Simulation summary

Formula, Symmetry, Theory, Remark, Result
Ta5O12, C2, PBEsol, doubtful: it includes the strain energy of another functional's geometry, formation enthalpy -2.67 eV per atom
InGa4N5, I-4, MACE-MPA-0 (machine-learned potential), without LO-TO splitting, maximum zone-center phonon frequency (no LO-TO splitting) 632 1/cm